{"formula": "Pt atom migration along the coincidence-matched Ir(111)/TiN(111) heterointerface with Ti-terminated TiN", "case": "lattices matched 16:13 by surface cells, in-plane rotation 13.9°, TiN lattice strained to fit by 0.8% and 0.8%", "xc": "RPBE", "remark": "the same calculation in r2SCAN missed its lab check; an idealized interface; metastable, as the host can rebuild around the defect", "ΔE(Pt_Ir–V_Ir) vs. the lowest-energy Pt configuration there [eV]": 1.12}